Compound, Space group, Case, Theory, Remark, Result
Li3As, Pm-3n, -, vdW-DF3-opt1, -, theoretical band gap 1.0 eV
L12 CrPt3, Pm-3m, -, HSEsol, -, lowest optical phonon at the zone centre (negative if imaginary) 128.4 cm⁻¹
CdCuZn2, P4/mmm, -, LDA, -, density of states within about 0.2 eV of the Fermi level 0.224 states/eV per atom
Ta2MnFeRu4, I4/mmm, -, PET-OMat-S (machine-learned potential), doubtful: the cell and its end members may not have kept one structure, energy of mixing from TaMnRu2 and TaFeRu2 in the P4/mmm structure -12.32 meV/atom
Y2ZnGe3, P-6m2, -, PBEsol, -, volume 20 Å³ per atom
BaSnTeO6, P-6c2, -, r²SCAN, -, electron effective mass 0.47 electron masses
BaAgCuAs2, I-4m2, lattice parameters set to BaMgCuAs2 values, r2SCAN+SOC, -, density of states within about 0.2 eV of the Fermi level 0.529 states/eV per atom
InSbS4, P2/m, -, r2SCAN+D3(BJ), -, electron effective mass 0.54 electron masses
GaAlB2N4, Amm2, -, PBEsol, -, electron effective mass 0.50 electron masses
CsKLiBi, R3m, -, PBEsol, -, formation energy -0.4 eV per atom
V5RhZn2, P-4m2, -, PBEsol, -, volume 13 Å³ per atom
MnFe7, Fm-3m, -, LDA, -, density of states within about 0.2 eV of the Fermi level 1.648 states/eV per atom; largest spin moment on one atom 0.000 μB; spin polarisation near the Fermi level -24.63 %
Sc3Al2N5, R-3m, +3% biaxial strain in the (0001) plane, CHGNet 0.3.0+D3(BJ) (machine-learned potential), -, volume 10 Å³ per atom
Cs2PbSb2, Ibam, -, HISS, -, theoretical band gap 1.1 eV
Sc3Zn2In, P4/mmm, -, SevenNet-0 (machine-learned potential), -, elastic constant C44 19.92 GPa; Poisson's ratio (Hill average) 0.404; longitudinal speed of sound in a polycrystal 4.141 km/s; transverse speed of sound in a polycrystal 1.662 km/s; elastic Debye temperature 205.8 K
Pt2MgGa, P4/mmm, -, r²SCAN, -, resistivity from phonons at 300 K (in the basal plane) 6.184 μΩ cm; resistivity from phonons at 300 K (along c) 5.828 μΩ cm; electron-phonon coupling constant λ 0.256; electrons' mean free path at 300 K 27.07 nm